Calculated properties

gaseous ScFCl2, name: dichlorofluoroscandium by B2GP-PLYP-D3(BJ)//ωB97X-D3(BJ) (remark: not checked against measurements) -> vertical ionization energy 11.71 eV, adiabatic ionization energy 10.94 eV, vertical electron affinity 1.29 eV, adiabatic electron affinity 1.51 eV, anion vertical detachment energy 1.77 eV
gaseous Fe(hfac)2, hfac: hexafluoroacetylacetonato by ωB97M(2)//PBE0-D3(BJ) -> energy of the triplet relative to the quintet 32.1 kJ/mol
a-HfO2 with an OH site density of 6.7 sites/nm², reaction [C6H6N]* + Hf(OtBu)4 → OtBu* + [C6H6N]Hf(OtBu)3 (Hf(OtBu)4 = tetrakis(tert-butoxo)hafnium) at a full inhibitor layer of aniline (bound by aniline + OH* → C6H6N* + H2O; 4.2 per nm²), less one molecule per cell,, 1.19 nm² cell, gas at 10 Pa by transition-state theory on rev-vdW-DF2//r²SCAN+rVV10 (remark: not checked against measurements; an unconfirmed saddle; crowded by its periodic images; one patch of a glass that a learned potential made; with estimated vibrations) -> log10 of the rate constant of the reaction from the adsorbed state in s⁻¹ (250 °C) -8.6
reaction Si(CH3)(N(C(CH3)(NCH(CH3)2))(CH(CH3)2))* → iPr-amd* + SiCH3* on Co(0001), iPr-amd: N,N'-diisopropylacetamidinate by r²SCAN+rVV10//rev-vdW-DF2 (remark: the same calculation in rev-vdW-DF2 missed its lab check; its magnetic state may differ from rev-vdW-DF2's) -> activation barrier from the adsorbed reactant 0.28 eV
reaction CuCl* → Cu* + Cl* on Al-terminated θ-CuAl2(001) precovered with 2.7 Al per nm², 1.46 nm² cell by harmonic transition-state theory on RPBE//rev-vdW-DF2 (remark: the surface itself rearranges; an adsorbed state may be short-lived; the saddle has no imaginary mode on a rigid slab) -> log10 of the forward rate constant in s⁻¹ (200 °C) 12.3, log10 of the forward rate constant in s⁻¹ (300 °C) 12.3, log10 of the forward rate constant in s⁻¹ (400 °C) 12.3
a-InGaZnO (In:Ga:Zn = 4:2:3), Ga atom (bonded to 4 O; 3.33 Å from the defect) at interstitial H (charge +1; as a hydroxyl; nearest metals Zn at 2.5 Å, In at 2.6 Å, In at 2.9 Å, In at 3.1 Å and Ga at 3.2 Å) by r2SCAN (remark: such values missed their lab check; a learned potential made the glass) -> quadrupole coupling C_Q of ⁷¹Ga 17.0 MHz, field-gradient asymmetry η 0.79
OH/H-terminated Ge(100)-(2×1), one of each per dimer, with all OH groups on the same side of the dimer row, reaction O-H* + BCl3 → O-BCl2* + HCl (first ligand exchange), 1.28 nm² cell by r²SCAN+rVV10 -> zero-point correction to the activation barrier (from the adsorbed state) -0.02 eV, zero-point correction to the transition-state energy (relative to the separated reactants) 0.02 eV, zero-point correction to the adsorption energy before reaction 0.05 eV, zero-point correction to the reaction energy (from the separated reactants to the separated products) -0.09 eV
aqueous cleavage of the Hf-N bond of Hf(NH2)3-NHHf(NH2)3 (a cluster model of a nitrogen-rich nitride of Hf) by water, 3 further explicit waters, in pure water, hydrolysis by ωB97M-V/SMD//B3LYP-D4 (remark: this method missed its lab check; the metal has fewer neighbors than in many solids, so may react far more easily than its film; the metal may hold too few waters; ωB97M-V's barriers on metals are below measured ones; forms with a further bridge, which can be much lower, were left out) -> Gibbs energy barrier at 25 °C (largest rise from the reactants or any minimum reached first) 54.9 kJ/mol, log10 of the Eyring rate per bond in s⁻¹ (25 °C, in pure water) 3.2
isolated neutral Si–Sn atom pair, lowest electronic state found, relative to the separate atoms by scalar-relativistic CCSD(T) (remark: not checked against measurements) -> interaction energy (1.3 Å apart) 30.85 eV, interaction energy (1.4 Å apart) 20.23 eV, interaction energy (1.5 Å apart) 12.89 eV, interaction energy (1.6 Å apart) 7.764 eV, interaction energy (1.8 Å apart) 1.779 eV, interaction energy (2 Å apart) -0.833 eV
amorphous Ga2O3, O atom (bonded to 3 Ga at 1.84 to 2.01 Å), defect-free, quenched sample 4 by r2SCAN (remark: such values missed their lab check; a learned potential made the glass) -> quadrupole coupling C_Q of ¹⁷O 5.79 MHz, field-gradient asymmetry η 0.59
gas-phase ion-pair formation e⁻ + BMe2Br → BMeBr⁺ + CH3⁻ + e⁻ by B2GP-PLYP-D3(BJ)//ωB97X-D3(BJ) (remark: not checked against measurements) -> thermochemical threshold energy at 0 K 11.01 eV
am-InGaZnO4, O atom (neighbours Zn at 1.87 Å (which has 4 O), Zn at 1.97 Å (5 O), In at 2.04 Å (6 O)), defect-free, quenched sample 7, 1 eV broadening, energy scale calibrated to ZnO's measured peak by r²SCAN with a full core hole (remark: not checked against measurements; a learned potential made the glass) -> peak cross-section of the O K-edge absorption (1st of 3 peaks) 0.72 Mb, peak cross-section of the O K-edge absorption (2nd of 3 peaks) 0.88 Mb, peak cross-section of the O K-edge absorption (3rd of 3 peaks) 0.89 Mb
elementary step CH2C(CH)CH2* + O* → CH2C(C)CH2* + OH* on Ru(10-11) by harmonic transition-state theory on RPBE//rev-vdW-DF2 -> log10 of the forward rate constant in s⁻¹ (200 °C, per site at unit coverages) 2.5, log10 of the forward rate constant in s⁻¹ (300 °C, per site at unit coverages) 4.4, log10 of the forward rate constant in s⁻¹ (400 °C, per site at unit coverages) 5.7, log10 of the backward rate constant in s⁻¹ (300 °C, per site at unit coverages) 4.2
all-amorphous La2O3-on-SiO2 stack, O atom (bonded to 2 Si at 1.59 to 1.60 Å with an angle of 147°; 6.4 Å into the amorphous SiO2 from the interface) in a stack by PBEsol ΔSCF on HSE06 geometries (remark: atoms' shifts narrowly missed their lab check; one small model of the interface; includes this model's interface dipole) -> core-level O 1s binding-energy shift (relative to the mean line inside the amorphous La2O3) 3.59 eV, initial-state part of the O 1s shift (relative to the mean line inside the amorphous La2O3) 1.42 eV, final-state (screening) part of the O 1s shift (relative to the mean line inside the amorphous La2O3) 2.17 eV
reaction Mo(N(CH3)2)2* → Mo(N(CH3)2)* + N(CH3)2* on Si-terminated Mo3Si(110) by harmonic transition-state theory on rev-vdW-DF2 (remark: this method missed its lab check on barriers) -> log10 of the forward rate constant in s⁻¹ (200 °C) 7.1, log10 of the forward rate constant in s⁻¹ (300 °C) 8.4, log10 of the forward rate constant in s⁻¹ (400 °C) 9.4, log10 of the backward rate constant in s⁻¹ (300 °C, per site at unit coverages) 11.2
MoF5(ads) on the mixed Mo–Si termination of tetragonal MoSi2(110) by rev-vdW-DF2 (remark: this method missed its lab check) -> adsorption energy (negative if bound) -3.50 eV, formation energy (against Mo(s), HF(g) and H2(g)) -4.12 eV
M-phase (P21/c) Hf0.5Zr0.5O2 (-111) film with 5 layers of metal ions and vacuum on both sides, Hf and Zr in alternate planes, with 2 × (O replaced by NH) on each face per 44 Å² cell by r²SCAN+rVV10 (remark: not checked against measurements) -> surface energy (mean of both faces, relative to the crystal and free NH3 and H2O at 0 K) 2.15 J/m2, energy relative to the bulk monoclinic (P21/c) phase and free NH3 and H2O at 0 K 588.8 meV per cation, energy change from the bare film (per O replaced by NH, taking up NH3 and giving off H2O, negative if favorable) 0.983 eV
substitutional Sn on the O site in freestanding SnO monolayer by HSE06 (remark: the same atoms are lower as another defect; depends on the cell's size; not checked against measurements) -> formation energy when neutral (from α-Sn and O2 gas) 5.45 eV, formation energy when neutral (Sn-rich) 3.10 eV, formation energy when neutral (O-rich) 7.80 eV
gaseous RhCp(CO), name: carbonyl(cyclopentadienyl)rhodium by ωB97M-V//ωB97X-D3(BJ) (remark: a ground state's spin is unsure) -> ground-state spin multiplicity 1
intermetallic LaPt4In (space group F-43m), r2SCAN structure by HSE06 + Boltzmann transport with a constant mean free path (remark: the same calculation in r2SCAN missed its lab check; the mean Hall coefficient's sign depends on the scattering that is assumed) -> ordinary weak-field Hall coefficient at 295 K (negative if electron-like) -0.894 ×10⁻¹⁰ m³/C
C on the Si site at the Σ11 (113)[1-10] symmetric tilt grain boundary in fluorite NiSi2, one solute atom per 0.72 nm² by PBEsol (remark: not checked against measurements) -> Rice-Wang change in the work of separation per solute atom (negative if embrittling) (solute at its most stable site on either fracture surface) 0.68 eV
beta-MoB (space group Cmcm) by HSE06 (remark: not checked against measurements) -> ballistic conductance per area (across the (001) plane) 1.24 ×10¹⁵ S/m², ballistic conductance per area (across the (100) plane) 0.855 ×10¹⁵ S/m², ballistic conductance per area (across the (010) plane) 0.925 ×10¹⁵ S/m², ballistic conductance per area (across the (110) plane) 0.875 ×10¹⁵ S/m², ballistic conductance per area (across the (101) plane) 1.03 ×10¹⁵ S/m², ballistic conductance per area (across the (011) plane) 1.20 ×10¹⁵ S/m²
gaseous TiMe3, name: trimethyltitanium by ωB97M-V without VV10//ωB97X-D3(BJ) (remark: not checked against measurements) -> mean static electronic polarizability 12.6 Å³
electron-induced heterolytic cleavage C3H6 → CH3CHCH⁺ + H⁻ with isomerization of the cation in the gas phase, parent molecule: propene by r²SCAN-D4//ωB97X-D3(BJ) (remark: not checked against measurements) -> thermochemical threshold energy at 0 K 11.16 eV